1. low-density amorphous structure of InGaZnO4 at 5.53 grams per cubic centimetre, In atom (bonded to 6 O at 2.11 to 2.32 Å) (the lower in coupling of 2 such), defect-free, quenched sample 5: LAK on r2SCAN geometries (remark: such values missed their lab check, which had only other elements; a learned potential made the glass) C_Q (e²qQ/h) of ¹¹⁵In -217 MHz